Computed values

Within r2SCAN meta-GGA, zinc-blende SiGe in F-43m is found to have a ΔE_mix vs. Fd-3m Ge and Fd-3m Si of 22.60 meV atom⁻¹.

Ge5Si3 in P-43m was studied in DFT-LDA (remark: doubtful: it includes the strain energy of another functional's geometry), where its ΔE_mix vs. Fd-3m Ge and Fd-3m Si equals 15.95 meV atom⁻¹.

Si3Ge in P-4m2 was studied in B3LYP (remark: doubtful: it includes the strain energy of another functional's geometry), where its ΔE_mix vs. Fd-3m Ge and Fd-3m Si equals 14.84 meV atom⁻¹.